Calculated properties

| formula | system | functional | remark | result |
|---|---|---|---|---|
| a-SiO2 surface with OH coverage of 4.1 nm⁻² | etch step (*O)3SiCl + HF(g) → (*O)2SiClF + *OH (HF breaking the Si-O back bond), Si site with initial Si-O bond lengths of 1.61, 1.63 and 1.64 Å and Si-Cl of 2.01 Å, cleavage of the 1.64 Å bond, 1.45 nm² surface cell | rev-vdW-DF2//r2SCAN+rVV10 | not checked against measurements; one patch of a glass that a learned potential made; one site of one small amorphous model; the surface is metastable, as it has a lower form | initial-state adsorption energy E_ad (negative for binding) -0.64 eV; product energy relative to the separated reactants -1.17 eV; reaction energy E_rxn of product formation at the best site located, referenced to infinitely separated reactants -1.60 eV |
| Si(001)-(2×1) with H on the surrounding sites and one subsurface Sb atom right under the reaction site | reaction SiH2Cl2(g) → SiH2Cl* + Cl* (dissociative adsorption) at the two atoms of one dimer (bare Si and bare Si), in-plane supercell area 2.36 nm² | RPBE//r2SCAN+rVV10 | not checked against measurements | pre-reaction adsorption energy, negative when bound 0.25 eV; reaction energy from separated reactants to product -0.76 eV |
| otherwise H-covered 4H-SiC(0001) with bilayer steps | reaction CH3Cl(g) → CH3* + Cl* (dissociative adsorption; CH3 goes to the C atom and Cl to the Si atom) at an atom of a step's edge and a top atom bonded to it (bare C and bare Si), 2.62 nm² cell | rev-vdW-DF2//r2SCAN+rVV10 | not checked against measurements | pre-reaction adsorption energy, negative when bound -0.74 eV; reaction energy from separated reactants to product -3.53 eV |
| adsorbate-free Si0.25Ge0.75(001)-(2×1) with its in-plane lattice constrained to that of Si (−3.0%) | reaction PH3(g) → PH2* + H* (dissociative adsorption) at the two atoms of one dimer (bare Si and bare Si), in-plane supercell area 2.36 nm² | rev-vdW-DF2//r2SCAN+rVV10 | not checked against measurements; one random arrangement of the alloy | pre-reaction adsorption energy, negative when bound -1.01 eV; reaction energy from separated reactants to product -1.99 eV |